Ga₂Cu₂S₃Se in Pc
functional: DFT-PBE
remark: doubtful: it includes the strain energy of another functional's geometry
E − E(C2 order, 50% unlike pairs): 0.835 meV/atom

Cd₆S₄SeTe in P3m1
functional: HSEsol
calculated min. direct gap: 0.522 eV

Ge3SnTe4 in P4/mmm
functional: DFT (r2SCAN)
average volume per atom: 28.1 A^3/atom

MoW₂Zr in P2/m
functional: SCAN
density of states within about 0.2 eV of the Fermi energy: 0.772 states/eV per atom
mean Fermi speed: 4.953 10⁵ m/s

WNbS₃Se in P3m1, (0001)-plane biaxial strain: -2.4%
functional: PBE+D3(BJ)
(0001) out-of-plane strain: 0.559 %

NiCoMo₂P₂ in P6̄2m, +1.5% shear, axes [0001] and [11̄00]
functional: DFT-PBE
nearest-neighbor distance averaged over all atoms: 2.282 Å
d_min(Co–first shell): 2.191 Å
maximum first-shell bond length around cobalt: 2.836 Å

D022 Al₃Ta
functional: DFT-PBEsol
density of states within about 0.2 eV of the Fermi energy: 0.156 states/eV per atom
mean Fermi speed: 3.462 10⁵ m/s

CoCeSi in P4/nmm
functional: DFT-PBEsol
magnetic moment per atom: 0.40 Bohr magnetons per atom

Li₂GeO₃ in Cmc2₁
functional: DFT-PBEsol
electron effective mass: 0.52 m_0

MoCo in R-3m
functional: DFT-PBE
magnetic moment per atom: 0.00 Bohr magnetons per atom

Al₂GaInS₆ in P3̄m1
functional: DFT-PBEsol
reciprocal of the direction-averaged inverse hole effective mass: 0.317 m_0
Voigt–Reuss–Hill shear modulus: 30.90 GPa
Young's modulus (Voigt–Reuss–Hill average): 82.71 GPa
single-crystal elastic constant C11: 120.6 GPa
single-crystal elastic constant C12: 90.64 GPa

HfTi3N4 in P4/mmm, +1% biaxial strain in the (001) plane, other dimensions held
functional: GFN1-xTB (tight binding)
strain energy: 3.431 meV/atom
average of the two in-plane principal stresses (tension taken as positive): 5.128 GPa

gamma-VH₂
functional: DFT-PBEsol
density of states within about 0.2 eV of the Fermi energy: 0.458 states/eV per atom
mean Fermi speed: 3.563 10⁵ m/s

Zn₂Mn₆BN in P4/mmm
functional: DFT-PBE
formation enthalpy: -0.09 eV/atom

PbHfGeSiO₈ in P1̄
functional: DFT (LDA)
electron effective mass: 0.36 m_0

SnTiSr₂O₆ in Fm3̄m, uniaxial strain ε = +3% along [110]
functional: PET-OMat-S (machine-learned potential)
strain energy: 7.948 meV/atom
axial stress under uniaxial loading (tensile positive): 6.451 GPa